Simulation summary

pristine copper (111) substrate, Cl atom (in ClO2W; bonded to W) of reacted WO2Cl2 (split into ClO2W (on Cu) and Cl (on Cu)), coverage 1.14 per nm² by r2SCAN ΔSCF on r2SCAN+rVV10 geometries (remark: not checked against measurements; other products may be lower) → Cl 2p3/2 BE shift (after adding the work function of the surface without adsorbates, reference: Cl attached to W in WO2Cl2 vapor) -3.05 eV, Cl 2p3/2 BE shift, initial-state part (adsorbate-free surface WF added, reference: Cl bonded to W in gas-phase WO2Cl2) -0.54 eV, Cl 2p3/2 BE shift due to final-state effects, referenced to Cl bound to W in WO2Cl2 vapor (WF of the adsorbate-free surface added to the BE) -2.51 eV
pristine MgO(100), Cl atom (bonded to Si, and to Mg of the surface; Cl-Si 2.29 Å, Cl-surface Mg 2.49 Å; one of 2 alike) of intact adsorbed SiHCl3, coverage 0.71 per nm² by PBEsol ΔSCF on r2SCAN+rVV10 geometries (remark: not checked against measurements; a bond of the surface opens) → Cl 2p3/2 binding energy minus that of Cl bonded to Si in gaseous SiHCl3 -3.36 eV
bare Al(111), Cl atom (bonded to Al of the surface; one of 2 alike) of intact adsorbed Si2Cl6, coverage 0.91 per nm² by RPBE ΔSCF on r2SCAN+rVV10 geometries (remark: not checked against measurements; partly dissociated, with a bond stretched by over 18%; at best metastable, as a reacted form is lower) → Cl 2p3/2 BE shift (after adding the work function of the surface without adsorbates, reference: Cl attached to Si in Si2Cl6 vapor) -3.64 eV
pristine iridium (111) substrate, Cl atom (bonded to W) of intact adsorbed WCl5, coverage 0.98 per nm² by r2SCAN ΔSCF on r2SCAN+rVV10 geometries (remark: not checked against measurements; a charge-transfer final state, so the main line may lie higher) → Cl 2p3/2 BE shift (after adding the work function of the surface without adsorbates, reference: Cl attached to H in HCl vapor) -4.27 eV, Cl 2p3/2 BE shift due to final-state effects, referenced to Cl bound to H in HCl vapor (WF of the adsorbate-free surface added to the BE) -3.84 eV
(111)-oriented bixbyite In2O3 with a bare surface, Cl atom (in Cl3Ti; bonded to Ti, and to In of the surface) of reacted TiCl4 (split into Cl3Ti (on In and O) and Cl (on In)), coverage 0.56 per nm² by r2SCAN ΔSCF on r2SCAN+rVV10 geometries (remark: not checked against measurements; other products may be lower) → Cl 2p3/2 binding energy minus that of Cl bonded to Ti in gaseous TiCl4 -2.19 eV, ΔBE_initial(Cl 2p3/2) vs. Cl bonded to Ti in TiCl4(g) -0.98 eV, final-state relaxation contribution to the Cl 2p3/2 chemical shift from chlorine bonded to titanium in the free TiCl4 molecule -1.21 eV
hydroxylated monoclinic HfO2(-111), with 2.3 terminal OH and 2.3 bridging OH per nm², Cl atom (bonded to Ta; Cl-Ta 2.33 Å) of intact adsorbed TaCl5, coverage 0.76 per nm² by r2SCAN ΔSCF on r2SCAN+rVV10 geometries (remark: not checked against measurements; a bond of the surface opens) → E_B(Cl 2p3/2) minus mean E_B of the 5 Cl bonded to Ta in gaseous TaCl5 -2.34 eV, initial-state term of the Cl 2p3/2 core-level binding-energy shift relative to Cl with an Ta neighbour in gaseous TaCl5, averaged over 5 such atoms -1.31 eV, ΔE_FS(Cl 2p3/2) relative to the mean over 5 Cl atoms bonded to Ta in gaseous TaCl5 -1.03 eV
bare β-Ga2O3(010), Cl atom (in Cl2HSi; bonded to Si) of reacted SiHCl3 (split into Cl2HSi (on Ga and O) and Cl (on Ga)), coverage 0.73 per nm² by HSE06 ΔSCF on r2SCAN+rVV10 geometries (remark: not checked against measurements; the surface is metastable, as it has a lower form; other products may be lower) → Cl 2p3/2 binding energy minus that of Cl bonded to Si in gaseous SiHCl3 -0.17 eV
α-cristobalite SiO2(101) with 4.9 Si-H groups per nm², Cl atom (bonded to Al; one of 3 alike) of intact adsorbed AlCl3, coverage 0.61 per nm² by PBEsol ΔSCF on r2SCAN+rVV10 geometries (remark: not checked against measurements) → Cl 2p3/2 binding energy minus that of Cl bonded to Al in gaseous AlCl3 -2.04 eV